DFT results

adsorbate-free Cu(111) against model SiOCH (methylated a-SiO₂, 2.8 Si-bound CH₃ and 1.4 OH per square nanometre), initial uptake of RuO4 after the inhibitor 1,2,4-triazole (100 Pa; a layer with a one-molecule gap in each cell wherever it stays), precursor partial pressure 10 Pa by transition-state theory on r2SCAN+rVV10 (no better than guessing on published processes) (remark: this method missed its lab check on sticking probabilities; first steps on ideal surfaces, not a film's selectivity; one patch of a glass that a learned potential made; the slab may have a lower form; this approach missed its lab check on selectivity; uptake on Cu(111) may be too high; uptake on SiOCH may be too low) => base-10 logarithm of the uptake rate on Cu(111) relative to SiOCH at 150 °C 13.2, base-10 logarithm of the uptake rate on Cu(111) relative to SiOCH at 250 °C 11.5, base-10 logarithm of the uptake rate on Cu(111) relative to SiOCH at 350 °C 10.2